When the Mo(Si) defect in dimagnesium silicate (Cmc21, No. 36) (1 in 6) is calculated with WC, the total magnetization of the cell is 0.000 μB.

When a two-dimensional crystal of Mo2STe3 (Pmn21, No. 31) (2 layers) is calculated with rev-vdW-DF2 (remark: doubtful), the valence band maximum below the vacuum level is 4.55 eV.

We ran PBEsol+DMFT on Sn substituting for Mn in Li2MnBr5 (Cm) (1 in 4) and found that its max. long-lived d moment (PM state) is 4.708 μB and its highest instantaneous on-site magnetic moment of the d electrons is 4.740 μB.

When the Si(Al) defect (site 2 of 2) in TiAl4GeO10 (Amm2, No. 38) (25% Si) is calculated with optB88-vdW+SOC (remark: doubtful), the total magnetization of the cell is 0.343 μB, the largest local spin magnetic moment μ_spin is 0.372 μB and the magnitude of the largest atomic orbital magnetic moment is 0.004 μB.

We ran HSE06 on a (110)-oriented Pt8Ru surface (I4/mmm, No. 139) (17.6 Å film) and found that its DOS within ~0.2 eV of EF is 1.089 states/eV per atom.

When the (101) surface of Hf2TiRh3 (P4/mmm) (8.8 Å film) is calculated with HSE06, the calculated band gap Eg is 0.00 eV.

When the Hg(Mn)^0 defect in MnHgO3 (R-3, No. 148) (40-atom cell) is calculated with PBE0 (remark: doubtful), the calculated widest band gap in the vicinity of the Fermi level is 1.862 eV.

When Cu3GaOs4La2C2 (I4mm, No. 107) is calculated with PBEsol, the volume is 15.3 Å3/atom.

We ran r²SCAN on the S(O) defect in silver metaborate (I-42d, No. 122) (1 in 16) and found that its calculated widest band gap in the vicinity of the Fermi level is 1.243 eV and its calculated HOMO-LUMO gap is 1.243 eV.

When the v(Zr)^0 defect in ZrHfN2O (I4mm, No. 107) (25-atom cell, from the pure elements) is calculated with vdW-DF-cx (remark: doubtful: it includes the strain energy of another functional's geometry), the E_form is 13.59 eV.

When a (11-20)-oriented SnPbSSe surface (R3m, No. 160) (8.4 Å film) is calculated with MS1 (remark: doubtful: the cells may differ in a second way, such as a distortion that only some of them made, so their differences needn't come from the stated change), the conduction band minimum below the vacuum level is 3.36 eV.

When a (100)-oriented RbCsSb2S4 surface (C2, No. 5) (15.8 Å film) is calculated with vdW-DF-C09 (remark: doubtful: it includes the strain energy of another functional's geometry), the surface energy per unit area is 0.30 J/m2.

We ran MS-PBEl on a neutral Cu-on-Sn antisite in PdCuSn (I4/mmm) (30-atom cell, from the pure elements) (remark: doubtful: it includes the strain energy of another functional's geometry) and found that its E_form is 1.52 eV.

We ran optB88-vdW on a (100) film of Rh2CoSe6 (about 9 Å thick (on the ordered crystal's own axes), with Te for the outermost Se) (remark: doubtful: the average over energy may be far from the value at the Fermi level itself, and can even change the other way) and found that its DOS within ~0.2 eV of EF is 0.718 states/eV per atom.

We ran HSE06 on a (001)-oriented Ga5AuTi6 surface (Immm, No. 71) (17.7 Å film) (remark: doubtful: it includes the strain energy of another functional's geometry) and found that its surface energy per unit area is 1.74 J/m2.

When Cu2Mg5Ca (Immm, No. 71) is calculated with PET-MAD-S 1.6 (machine-learned potential), the lowest optical phonon frequency at Γ (imaginary shown as negative) is 112.0 cm^-1.

When a (001)-oriented WYN2 surface (Pnma, No. 62) (15.6 Å film) is calculated with BEEF-vdW (remark: doubtful), the work function is 4.52 eV.

We ran r²SCAN+rVV10 on Ga2InTe3 (Cm, No. 8) and found that its ΔEf is -0.41 eV atom⁻¹.

We ran HSE06 on a (010)-oriented YAsSe surface (Pnma, No. 62) (3.9 Å film) and found that its calculated band gap Eg is 0.83 eV.

When TiNb2N3 (P-6m2) is calculated with PBEsol (remark: without LO-TO splitting), the ω_max(Γ) is 633 cm^-1.

We ran PBEsol on a (10-10)-oriented AlNi3U2 surface (P63/mmc, No. 194) (8.9 Å film) and found that its mean nearest-neighbour distance is 2.454 Å, its height difference between the highest and lowest nuclei in the film is 7.511 Å and its closest atom–atom distance is 2.367 Å.

When Si substituting for Ge in Ba5Ge2Bi (Fmmm) (1 in 8) is calculated with r²SCAN+SOC (remark: doubtful: it includes the strain energy of another functional's geometry), the substitutional energy is 0.51 eV.

We ran LDA on Ti4SiN2 (Cmcm, No. 63) and found that its ΔEf is -1.59 eV atom⁻¹.

We ran HSE06 on the Zr(Al) defect (site 1 of 2) in D022 niobium trialuminide (1 in 27) and found that its DOS within ~0.4 eV of EF is 0.135 states/eV per atom.